Computed values

| formula | case | method | remark | E(-3/-4) − EV, with EV of amorphous Si3N4 [eV] |
|---|---|---|---|---|
| N vacancy close to the interface between SiO2 and the underlying Si3N4 | a-Si3N4 side, 3.1 Å from interface 1, site with 3 Si nearest neighbors | HISS | one site in one model; the glass itself may hold the carrier; not converged with the cell's size; the same calculation in HSE06 missed its lab check | 4.65 |